First-principles data

Pr2BiN (space group P4/nmm, no. 129) / r²SCAN / B0 64 GPa
Cu6MnTaSe8 (space group F-43m, no. 216) / r²SCAN / B0 37 GPa
Ca2VN3 (space group C2/c) / r²SCAN+rVV10 / B0 107 GPa
Cd3Zn2TeSe4 (space group Imm2, no. 44) / r²SCAN+rVV10 / B0 55 GPa